DFT results

| crystal | space group | method | remark | result |
|---|---|---|---|---|
| monoclinic LuAsS2 | No. 8 | r2SCAN | - | ΔEf -1.45 eV/atom |
| hexagonal MoVS4 | No. 187 | HISS | - | net magnetization 0.17 μB/atom |
| monoclinic TaOsRh2 | No. 12 | optPBE-vdW | - | density of states N(E) averaged over approximately EF ± 0.4 eV 0.737 states/eV per atom |
| hexagonal Co2Ir | No. 187 | r2SCAN | not the ground state; doubtful | GH 109.7 GPa; aggregate Young's modulus Y (VRH) 289.0 GPa; elastic stiffness coefficient c11 422.1 GPa; elastic stiffness coefficient c12 227.5 GPa; elastic stiffness coefficient c13 154.8 GPa; elastic stiffness coefficient c33 456.6 GPa |
| orthorhombic ordered PbSe0.25Te0.75 | No. 65 | mBEEF | - | atomic volume 33.1 A^3/atom |
| monoclinic InSeO3F | No. 11 | SevenNet-l3i5 (machine-learned potential) | - | ΔEf -1.41 eV/atom |
| MoSi2-type Au2Al | - | HSE06 | - | density of states N(E) averaged over approximately EF ± 0.2 eV 0.197 states/eV per atom; average band velocity magnitude at EF 13.36 10⁵ m/s |
| orthorhombic ordered BiSBr0.5Cl0.5 | No. 25 | SevenNet-l3i5+D3(BJ) (machine-learned potential) | doubtful: it relaxed to a cell whose proportions differ from the given one's by over 8% | atomic volume 28.4 A^3/atom |